[G0W0 from r2SCAN (with r2SCAN's spin-orbit coupling added)] Hg2P2O7·2H2O (space group P-1, no. 2): calculated spin-orbit-corrected G0W0 minimum direct gap = 4.71 eV, calculated difference between the direct and fundamental band gaps (G0W0+SOC) = 0.10 eV
[G0W0 from r2SCAN (with r2SCAN's spin-orbit coupling added)] LiBiS2 (space group Pnma, no. 62): calculated spin-orbit-corrected G0W0 minimum direct gap = 2.37 eV, calculated difference between the direct and fundamental band gaps (G0W0+SOC) = 0.15 eV